Simulation summary

## hydroxylated monoclinic HfO2(-111), with 2.3 terminal OH and 2.3 bridging OH per nm², N atom (bonded to 2 C and Hf; one of 4 alike) of intact adsorbed Hf(NEt2)4, coverage 0.57 per nm²
HSE06 ΔSCF on r²SCAN+rVV10 geometries results
remark: not checked against measurements; at best metastable, as a reacted form is lower
core-level N 1s binding-energy shift (relative to N bonded to 2 C and Hf in gaseous Hf(NEt2)4): -0.65 eV